Calculated properties

formula; symmetry; system; theory; remark; result; measured
tetragonal osmium(VIII) oxide; I4̄2m; under 4 GPa pressure; r²SCAN+D3(BJ); -; hole conductivity effective mass (directional harmonic mean) 3.180 m0; -
monoclinic W₃CrO₁₂; Cm; under 10 GPa pressure; DFT (r2SCAN); doubtful; hole conductivity effective mass (directional harmonic mean) 1.579 m0; -
rhombohedral CdPbSSe; R3m; -; LDA (VWN); -; hole conductivity effective mass (directional harmonic mean) 0.426 m0; -
cubic double perovskite strontium aluminum niobate; -; +2.25% biaxial (111) strain at constant perpendicular cell length; DFT (r2SCAN); doubtful: the result may have an error that comes from the set-up or the analysis; hole conductivity effective mass (directional harmonic mean) 1.285 m0; -
Ir2As3N; P21; -; BLYP; doubtful; hole conductivity effective mass (directional harmonic mean) 0.263 m0; -
tetragonal Cd₂SiTe₄; I4̄2m; -; DFT (r2SCAN); -; "hole conductivity effective mass (directional harmonic mean) 0.510 m0; polycrystalline shear modulus in the Voigt-Reuss-Hill approximation 12.58 GPa; Hill-averaged Young's modulus 32.54 GPa; elastic stiffness c11 41.18 GPa; elastic stiffness c12 13.87 GPa"; -
α-cristobalite germania; P4₁2₁2; (100)-plane biaxial strain: +0.8%; DFT (r2SCAN); -; "hole conductivity effective mass (directional harmonic mean) 2.701 m0; energy relative to the unstrained structure 0.008 meV per atom; mean biaxial stress (tension positive) 0.407 GPa"; -
monoclinic Cu₂CdGeSe₂Te₂; C2; -; mBJ; -; hole conductivity effective mass (directional harmonic mean) 0.283 m0; -
tetragonal BaCaSn₂O₆; P4/mmm; -; DFT (r2SCAN); doubtful; hole conductivity effective mass (directional harmonic mean) 1.039 m0; -
tetragonal Pb₄MgS₃Se₂; I4mm; sheared by +4.5% between the [100] and [001] axes; DFT (r2SCAN); doubtful: the cells may differ in a second way, such as a distortion that only some of them made, so their differences needn't come from the stated change; "hole conductivity effective mass (directional harmonic mean) 0.296 m0; energy relative to the unstrained structure -0.633 meV per atom; shear stress σs 0.158 GPa"; -
trigonal FeGe₂C₆P₆; P3̄1m; -; rVV10; doubtful; hole conductivity effective mass (directional harmonic mean) 0.892 m0; -
trigonal titania; P3₁21; -; AM05+U; doubtful; hole conductivity effective mass (directional harmonic mean) 1.775 m0; TiO2 (anatase, I41/amd): hole mass 0.8 m_e (298 K)